{"compound": "monoclinic Ag8Zn2Ga", "space_group": "#12", "system": "(40-3) face", "method": "r2SCAN", "WF [eV]": 4.3}
{"compound": "tetragonal Y2CdGe2", "space_group": "#127", "method": "r2SCAN", "enthalpy of formation [eV per atom]": -0.8}